First-principles data

HSE06@PBE predicts that PbAs₂S₄ [Pnma, #62] (uniaxially strained by -0.75% along [001]) has a calculated energy band gap of 1.38 eV.

In experiments on KTaO3 (Pm-3m), the band gap is 3.5 eV (n-type). SCAN gives KTaO3 [Pm-3m] a calculated energy band gap of 2.59 eV.

GGA-PBE gives hexagonal LaH3O3 [P63/m] a calculated energy band gap of 3.66 eV.

PBE0 predicts that ordered Hg₀.₅Zn₀.₅Te [P3m1, #156] (uniaxially strained by +1.5% along [0001]) has a calculated energy band gap of 1.39 eV.

r²SCAN predicts that Tl₃Al [P6̄m2, #187] has a calculated energy band gap of 0.00 eV.

SCAN predicts that HfW₂N₃ [P3̄m1, #164] (P = 8 GPa) has a calculated energy band gap of 0.00 eV.

GGA-PBEsol predicts that Na₃ScI₆ [Fm3̄m, #225] (P = 3 GPa) has a calculated energy band gap of 1.96 eV.

Measurements on GaP (F-43m) find a band gap of 2.2 eV (p-type). HSE06@PBE predicts that GaP (gallium phosphide) has a calculated energy band gap of 2.32 eV.